Computed values

Within r²SCAN+D3(BJ)-ATM, Sc3VO4Br4 (Fmm2) is found to have a net magnetic moment μ of 0.2 Bohr magnetons per atom.
Within HISS, Be2ZnSe3 (Cc) is found to have a cell volume per atom of 19 Å³ per atom.
Within MACE-MPA-0 (machine-learned potential), Cd4ZnSe5 (R-3m) is found to have a cell volume per atom of 23 Å³ per atom.
Within vdW-DF3-opt2, Ta2WNb3 (Amm2) (remark: doubtful: it includes the strain energy of another functional's geometry) is found to have an E_form of 0.0 eV atom⁻¹.
Within DFT-PBEsol, LiZrPdAl (F-43m) (remark: doubtful) is found to have an ε(0) of 29.
Within r²SCAN+rVV10, BaIn2PbO6 (R-3) is found to have a cell volume per atom of 17 Å³ per atom.
Within AM05, InAl3PAs3 (Pmm2) (uniaxial [010] strain of -3%) (remark: doubtful) is found to have a mean electronic dielectric constant ε_∞ of 10.08 and a direction-averaged n(0) of 3.175.
In4Co4BiSb3 (P-43m) was studied in DFT-r2SCAN, where its cell volume per atom equals 20 Å³ per atom.
CaMgRb2I6 (Pm) was studied in rVV10 (remark: doubtful), where its hole effective mass (harmonic mean over directions) equals 1.199 m_e.
In3Al3N2Sb4 (P3m1) was studied in DFT-HSE06, where its E_form equals 0.1 eV atom⁻¹.
Within MACE-MPA-0 (machine-learned potential), RuIrNi2Al4 (Pmm2) is found to have a cell volume per atom of 13 Å³ per atom.
Within DFT-PBEsol, Pb3SnO6 (R-3) (remark: without LO-TO splitting) is found to have an ω_max(Γ) of 636 cm^-1.
Within HISS, ZrPd2P2 (P-3m1) is found to have a calculated energy band gap of 0.0 eV.
In3Al2P2As3 (R3m) was studied in DFT-PBEsol, where its E_form equals -0.3 eV atom⁻¹.
Ga2AlP3 (P63mc) was studied in DFT-HSE06, where its cell volume per atom equals 20 Å³ per atom.
Within DFT-PBEsol, Ga3Al3P2Sb4 (P3m1) (+1.5% strain along [11-20], no Poisson relaxation) is found to have a calculated energy band gap of 0.0 eV.
NaTaSe2 (P-6m2) was studied in GW (G0W0@HSE06), where its calculated energy band gap equals 0.9 eV.
silver aluminum selenide (AgAlSe2) (P-4m2) was studied in DFT-PBEsol (remark: without LO-TO splitting), where its ω_max(Γ) equals 385 cm^-1.
Within AM05, NbPt3 (Pm-3m) (in the NbRh3 lattice) is found to have a density of electronic states g(E) within roughly 0.2 eV on either side of the Fermi level of 1.209 states/eV per atom and an average v_F of 2.831 10⁵ m/s.
ordered BaGa0.5Al0.5 (R3m) (+4.5% equibiaxial strain in (0001), other strain components zero) was studied in SCAN, where its density of electronic states g(E) within roughly 0.2 eV on either side of the Fermi level equals 0.585 states/eV per atom and its average v_F equals 2.546 10⁵ m/s.
Within DFT-HSE06, YAu2Zn3 (P6/mmm) is found to have a density of electronic states g(E) within roughly 0.2 eV on either side of the Fermi level of 0.299 states/eV per atom.
B3PAsSb (Imm2) was studied in MS0, where its calculated E_g (direct) equals 1.049 eV.
TaSiTe (P4/nmm) was studied in SCAN+rVV10, where its cell volume per atom equals 21 Å³ per atom.
Within DFT-HSE06, macedonite (lead titanate) (+1.5% strain along [110], no Poisson relaxation) is found to have a calculated E_g (direct) of 3.837 eV.